DFT results

* PbCdSSe (R-3m): AM05 (remark: doubtful: it includes the strain energy of another functional's geometry) formation energy -0.5 eV per atom
* antimonyl bromide (P4/nmm), +4.5% isotropic strain within the (001) plane: r2SCAN+D3(BJ) mean electron effective mass 0.34 electron masses